DFT results

Co3NiSi8 in C2/m, under biaxial strain of +3% in the (100) plane by GFN1-xTB (tight binding) → volume 14 Å³/atom